compound	symmetry	lab value	functional	result
Pb5Bi4Ge2Te13	P1	-	r2SCAN+rVV10	volumetric mass density 7.43 g/cc; cohesive energy 3.05 eV per atom
Au3AgRb3	Cmcm	-	r2SCAN+rVV10	volumetric mass density 7.34 g/cc; energy relative to competing phases 65 meV per atom; cohesive energy 2.58 eV per atom; DOS at E_F 0.23 per eV per atom
BeCu2GeSe4	I-42m	-	DFT (r2SCAN)	volumetric mass density 5.37 g/cc; energy relative to competing phases 36 meV per atom; cohesive energy 3.63 eV per atom
BaLaThCuAu2Bi4	Cc	-	r2SCAN+rVV10	volumetric mass density 10.87 g/cc; energy relative to competing phases 23 meV per atom; cohesive energy 4.24 eV per atom
CdTe	Pm-3n	CdTe (F-43m): cohesive energy = 96 kcal/mol (four-coordinate structure); CdTe (cubic, F-43m): density = 5.85 g/cm³	r2SCAN+rVV10	volumetric mass density 4.60 g/cc; energy relative to competing phases 153 meV per atom; cohesive energy 2.28 eV per atom
C1b SnPtMn	-	-	DFT (r2SCAN)	volumetric mass density 10.25 g/cc; energy relative to competing phases -17 meV per atom; cohesive energy 4.61 eV per atom; DOS at E_F 0.56 per eV per atom
Al2Mo3Ge4	C2	-	DFT (r2SCAN)	volumetric mass density 7.81 g/cc; energy relative to competing phases 6 meV per atom; cohesive energy 4.62 eV per atom; DOS at E_F 0.51 per eV per atom
MgSc3N3	I-43m	-	DFT (r2SCAN)	volumetric mass density 3.67 g/cc; energy relative to competing phases 169 meV per atom; cohesive energy 5.72 eV per atom; DOS at E_F 0.16 per eV per atom
Ac2O3	C2/m	Ac2O3 (P-3m1): density = 9.19 g/cm³ (printed as specific gravity)	DFT (PBEsol)	volumetric mass density 9.29 g/cc; energy relative to competing phases 24 meV per atom
TiHfZn2N4	Pc	-	DFT (r2SCAN)	volumetric mass density 6.78 g/cc; energy relative to competing phases 26 meV per atom; cohesive energy 5.24 eV per atom
CsRbHfWO9B2	Pna21	-	DFT (r2SCAN)	volumetric mass density 5.99 g/cc; energy relative to competing phases 72 meV per atom; cohesive energy 6.26 eV per atom
Na6XeO8	R-3	-	DFT (r2SCAN)	volumetric mass density 3.23 g/cc; energy relative to competing phases 138 meV per atom; cohesive energy 2.79 eV per atom